Computed values

1. low-density amorphous structure of InGaZnO4 at 5.24 grams per cubic centimetre, In atom (bonded to 5 O; 2.64 Å from the defect) at interstitial H (charge +1; as a hydroxyl; nearest metals Zn at 2.6 Å, In at 2.6 Å, In at 2.7 Å, Zn at 2.9 Å and Zn at 3.1 Å): LAK on r2SCAN geometries (remark: such values missed their lab check, which had only other elements; a learned potential made the glass) ¹¹⁵In C_Q -142 MHz